Calculations on Fe<sub>5</sub>Ni<sub>5</sub>Pt<sub>2</sub> (C2/m, no. 12) with DFT (PBEsol) yield a ΔE<sub>f</sub> of -0.1 eV atom⁻¹.
Calculations on AsBa<sub>2</sub>La<sub>2</sub>Sb (Cmcm, no. 63) with PET-OMat-S (machine-learned potential) yield a ΔE<sub>f</sub> of -0.9 eV atom⁻¹.
Calculations on In<sub>3</sub>Rh<sub>7</sub> (C2/m, no. 12) with PET-OMat-S (machine-learned potential) yield a ΔE<sub>f</sub> of -0.2 eV atom⁻¹.
With hybrid DFT (HSE06), we obtain for BaCa<sub>2</sub>Se<sub>4</sub>Zn (Cmcm, no. 63) a ΔE<sub>f</sub> of -1.9 eV atom⁻¹.